[DFT-PBE] NbCrSi (No. 189), +1.6% strain applied along the [11-20] axis: atomic volume = 14.2 A^3/atom